Crystal & Symmetry & System & Method & Result \\
\hline
Ca2LaIrO6 & P21/c & - & r2SCAN meta-GGA & mean Ca Bader volume 12.1 Å3; mean La Bader volume 18.3 Å3; mean Ir Bader volume 11.4 Å3; mean O Bader volume 13.9 Å3 \\
GaRuSbO₆ & P4₂nm & Sb-121 Moessbauer spectrometry & r2SCAN meta-GGA & isomeric shift of Sb referred to InSb 7.14 mm/s; eQV_zz(Sb) -2.59 mm/s; V_zz(Sb) 5.90 ×10²¹ V/m²; Sb quadrupolar asymmetry parameter η_Q 0.31 \\
Te₂SO₇ & Pmn2₁ & - & r2SCAN + spin-orbit coupling & spin-splitting energy ΔE (VB) 1 meV; linear-in-k valence-band spin-splitting parameter 0.06 eV Å; conduction-band spin splitting 4 meV \\
Ca₂Ag₃ & Cmce & - & r2SCAN meta-GGA & stiffness matrix element C11 61.5 GPa; stiffness matrix element C12 37.3 GPa; stiffness matrix element C13 46.5 GPa; stiffness matrix element C22 62.2 GPa; stiffness matrix element C23 40.9 GPa; stiffness matrix element C33 72.9 GPa \\